Simulation summary

At the TM level, a nanosheet of MnPtSe₄ (C2/m) (number of layers: 2) (remark: not the ground state) shows an electron affinity of 5.10 eV.